Computed values

DFT (r2SCAN) gives Fe substituting for Co (site 1 of 2) in Ti2IrRhCo2Al2 [P-4m2] (1 in 8) a substitution energy of 0.56 eV.

DFT (r2SCAN) gives gold at the nickel position (site 1 of 2) in CaNi4O8 [#166] (1 of 8 replaced) (remark: doubtful: it includes the strain energy of another functional's geometry) a substitution energy of 4.04 eV.

rMS-RPBEl predicts that tellurium at the sulfur position (5-fold site) in S4Sc3 [#2] (1 of 16 replaced) (remark: doubtful: it includes the strain energy of another functional's geometry) has a substitution energy of 1.67 eV.

DFT (r2SCAN) predicts that phosphorus at the germanium position (site 4 of 7) in Ge5Sn [#25] (1 of 20 replaced) has a substitution energy of 0.56 eV.

PET-OMat-S (machine-learned potential) predicts that Pb substituting for Na in NaBeAs [P63/mmc] (1 in 8) has a substitution energy of 1.39 eV.

DFT (r2SCAN) gives bismuth at the tungsten position (site 1 of 3) in MoTa3W3 [#8] (1 of 12 replaced) a substitution energy of 3.11 eV.

r²SCAN+D3(BJ)-ATM predicts that P substituting for C (site 3 of 3) in Si6C5Ge [C222] (1 in 20) (remark: doubtful: it includes the strain energy of another functional's geometry) has a substitution energy of 0.83 eV.

hybrid DFT (HSE06) predicts that indium at the gallium position in GaRhV2 [#139] (1 of 8 replaced) has a substitution energy of 1.45 eV.

vdW-DF-cx gives platinum at the nickel position (next to 2 In, 6 Ni and 3 Sb) in In2Ni6SbSn [#187] (1 of 24 replaced) (remark: doubtful: it includes the strain energy of another functional's geometry) a substitution energy of 0.57 eV.

r²SCAN+rVV10 predicts that N substituting for O (next to 3 Sn) in Mn2Sn3O8 [C2/m] (1 in 16) (remark: doubtful: it includes the strain energy of another functional's geometry) has a substitution energy of 3.93 eV.

PET-OMat-S (machine-learned potential) gives tellurium at the sulfur position (site 4 of 4) in Hg2S2SeZn [#8] (1 of 12 replaced) a substitution energy of 0.40 eV.

r²SCAN+D4 predicts that Ag substituting for Hg (next to 1 Cl and 1 P) in Hg2PCl2 [C2/m] (1 in 12) (remark: doubtful: it includes the strain energy of another functional's geometry) has a substitution energy of 0.95 eV.

DFT (PBEsol) gives ruthenium at the tantalum position in 6H-Ba4O9Ta2 [#176] (1 of 4 replaced) a substitution energy of 7.24 eV.

PET-OMat-S (machine-learned potential) predicts that In substituting for Si in monoclinic Cu2SiS3 [Cc] (1 in 6) has a substitution energy of 0.09 eV.

DFT-LDA predicts that Cd substituting for Al (site 2 of 3) in Al3P2As [Cmc21] (1 in 36) (remark: doubtful: it includes the strain energy of another functional's geometry) has a substitution energy of 1.90 eV.

DFT (PBEsol) predicts that In substituting for Zn (4-fold site) in Y2AgZn3Ga4 [P-4m2] (1 in 12) has a substitution energy of 0.05 eV.

hybrid DFT (HSE06) predicts that indium at the antimony position in PtSbSe [#198] (1 of 16 replaced) (remark: doubtful) has a substitution energy of -0.60 eV.

hybrid DFT (HSE06) gives indium at the zinc position in ordered Hg0.75Zn0.25S0.25Te0.75 [#160] (1 of 4 replaced) (remark: doubtful: it includes the strain energy of another functional's geometry) a substitution energy of 0.81 eV.

DFT-LDA gives selenium at the oxygen position (site 1 of 3) in BiBO3 (bismuth orthoborate) [#14] (1 of 24 replaced) (remark: doubtful: it includes the strain energy of another functional's geometry) a substitution energy of 4.75 eV.

PET-OMat-S (machine-learned potential) predicts that gold at the rhodium position (site 1 of 2) in B4Ca2NiRh4 [#69] (1 of 12 replaced) has a substitution energy of 1.68 eV.

MACE-MPA-0 (machine-learned potential) gives titanium at the molybdenum position in MoNiRuW [#25] (1 of 8 replaced) a substitution energy of -0.75 eV.

DFT (PBEsol) predicts that osmium at the ruthenium position in La3Ru [#62] (1 of 8 replaced) has a substitution energy of 0.37 eV.

DFT (r2SCAN) predicts that Si substituting for Ge (site 1 of 2) in Ti2Ge [P31m] (1 in 9) has a substitution energy of -0.28 eV.

DFT (r2SCAN) gives bromine at the oxygen position (5-fold site) in Ba4Ir2O9 [#164] (1 of 18 replaced) a substitution energy of 1.12 eV.

DFT (PBEsol) predicts that Hg substituting for Au in Sr2Pt3AuSi4 [P-4m2] (1 in 4) has a substitution energy of 0.78 eV.

HSE06+D3(BJ) predicts that tellurium at the tantalum position in 2Ha-tantalum diselenide (1 of 8 replaced) (remark: doubtful: this method may have relaxed the cell to another structure than the given one) has a substitution energy of 4.03 eV.

hybrid DFT (HSE06) gives Se substituting for O (4-fold site) in LuTaO4 [P2/c] (1 in 16) a substitution energy of 5.33 eV.

DFT (r2SCAN) gives phosphorus at the carbon position in Ag3C6FeN6 [#162] (1 of 12 replaced) (remark: doubtful: it includes the strain energy of another functional's geometry) a substitution energy of -0.59 eV.

vdW-DF2 predicts that phosphorus at the indium position in chalcopyrite silver indium telluride (1 of 8 replaced) (remark: doubtful: it includes the strain energy of another functional's geometry) has a substitution energy of 1.89 eV.

DFT (r2SCAN) gives yttrium at the titanium position (8-fold site) in Mn5Si3-type pentatitanium trisilicide (1 of 20 replaced) a substitution energy of 2.46 eV.

DFT (r2SCAN) gives Sb substituting for Te (site 3 of 3) in Cu2SiTe3 [Cc] (1 in 18) a substitution energy of 0.91 eV.

DFT-LDA gives gallium at the tin position in CCaLa2Sn [#10] (1 of 6 replaced) (remark: doubtful: it includes the strain energy of another functional's geometry) a substitution energy of 1.42 eV.